DFT results

alpha-MgPd3 / r2SCAN / magnetization M 0.00 μ_B/atom